First-principles data

Compound  System  Method  Remark  Peak total electron-impact ionization cross section [Å²]  Electron energy at the peak of the ionization cross section [eV]
gaseous BH3(NHMe2)  name: (dimethylamine)trihydridoboron  binary-encounter-Bethe (BEB) theory on Hartree-Fock orbitals with an ωB97M-V threshold  not checked against measurements  11.2  72
gaseous CFBr2I  name: dibromofluoroiodomethane  binary-encounter-Bethe (BEB) theory on Hartree-Fock orbitals with an ωB97M-V threshold  not checked against measurements  14.6  67